First-principles data

- PtTiGeSi in Pmn2_1, orthorhombic: vdW-DF-C09 DOS within ~0.2 eV of EF 0.405 states/eV per atom
- Ca2AuGa3 in Cm, monoclinic, uniaxial strain ∥ [001]: -2.4%, transverse dimensions constant: r²SCAN DOS within ~0.2 eV of EF 0.348 states/eV per atom, energy relative to the unstrained structure 3.702 meV atom⁻¹, uniaxial stress (tension positive) -2.545 GPa
- Hf3NiN in Cmcm: PBEsol DOS within ~0.2 eV of EF 0.436 states/eV per atom, GH 99.37 GPa, polycrystalline Young's modulus (Hill) 253.1 GPa, Voigt-Reuss-Hill Poisson ratio ν_VRH 0.273, vL (polycrystal) 4.889 km s⁻¹, S-wave velocity of the polycrystalline material 2.731 km s⁻¹
- WCu in P6_3/mmc, hexagonal, keeping the NbCu lattice: HSE06 DOS within ~0.2 eV of EF 0.941 states/eV per atom, average Fermi velocity 3.289 10⁵ m/s
- Ta2NbW3 in Cmmm, orthorhombic: SOGGA11 DOS within ~0.2 eV of EF 0.748 states/eV per atom
- CsLiHgF6 in P312: MS0 DOS within ~0.2 eV of EF 1.058 states/eV per atom
- Pd2AgSn2 in P-3m1, trigonal: HISS+SOC DOS within ~0.2 eV of EF 0.235 states/eV per atom
- ScRhGa5 in P4/mmm, tetragonal: PBEsol DOS within ~0.2 eV of EF 0.296 states/eV per atom, GH 46.17 GPa, polycrystalline Young's modulus (Hill) 120.6 GPa, c11 178.6 GPa, c12 43.00 GPa, c13 79.41 GPa